First-principles data

initially bare GaAs(110), after adsorbing 8.9 F per nm², 1.35 nm² cell by r²SCAN+rVV10 (remark: a rebuilt layer, which a real surface needn't reach; from a provisional projection) => mean ICOHP of the intact Ga–As back bonds before modification, for surface Ga bonded to 1 F of the added atoms -5.08 eV, bond-averaged ICOHP for intact back bonds from surface Ga with 1 added F to neighboring As, after modification -5.20 eV